{"compound": "O vacancy near the Al2O3/As-terminated In0.5Ga0.5As(001) interface", "system": "1.0 Å into the amorphous Al2O3 from interface 1, the upper As-terminated (001) face of In0.5Ga0.5As against Al2O3, at a site bonded to 3 Al", "method": "r2SCAN", "remark": "one site in one model; shallow levels aren't counted; includes a wider rearrangement of the stack", "stable charge from the valence band maximum to the conduction band minimum of In0.5Ga0.5As [e]": 0.00}